Task: estimate the DFT (PBEsol) result for bismuth scandate (BiScO3) in R3c.
Answer: lattice constant a 5.716 Å, lattice constant c 14.30 Å, density 7.438 g/cm³, mean distance to the nearest neighbour 2.101 Å and mean distance from Sc to its 6 nearest neighbours 2.113 Å

Task: estimate the r2SCAN+D3(BJ) result for Nb substituting for Mo (site 1 of 4) in Mo4S3Se5 in P3m1 (1 in 12).
Answer: lattice constant a 3.267 Å, lattice constant c 25.35 Å, mean distance from the doped site to its 6 nearest neighbours 2.503 Å and change in volume per atom 0.454 %